DFT results

1. ScB3N4 in Cm: HSE06 calculated band gap 2.4 eV
2. tetragonal CrIr$_6$Mo in P4/mmm, no. 123, uniaxial [100] strain of -3%: r2SCAN calculated band gap 0.0 eV
3. Mn2HfTeO8 in Cmmm, no spin: mBEEF calculated band gap 0.0 eV
4. tetragonal MnNiP$_2$Y in I$\bar{4}$m2, no. 119: LDA calculated band gap 0.0 eV